{"formula": "Cu6TiSi2S9", "sg": "Imm2", "xc": "r2SCAN", "E_form [eV per atom]": -0.7}
{"formula": "ScGeTe3", "sg": "P-31m", "xc": "r2SCAN+rVV10", "E_form [eV per atom]": -0.8}
{"formula": "1T-MnO₂", "xc": "r2SCAN+U", "E_form [eV per atom]": -1.8, "measured": "MnO2 (phase not stated): formation enthalpy -520 kJ/mol (298 K)"}
{"formula": "TiTaIr2", "sg": "P4/mmm", "xc": "r2SCAN", "E_form [eV per atom]": -0.8}
{"formula": "AlMgRe₂", "sg": "P4mm", "xc": "r2SCAN", "E_form [eV per atom]": -0.1}
{"formula": "BeMgTe₃Zn", "sg": "Cc", "xc": "r2SCAN+rVV10", "E_form [eV per atom]": -0.6}
{"formula": "B₂BeIr₅Mg₂", "sg": "P4/mbm", "xc": "r2SCAN", "E_form [eV per atom]": -0.6}
{"formula": "Au₄F₄₇InP₈Sb₄", "sg": "P1", "xc": "HSE06+D3", "E_form [eV per atom]": -2.3}